Computed values

According to WC, BaLa2Au (P4mm) has a formation energy of -0.33 eV per atom.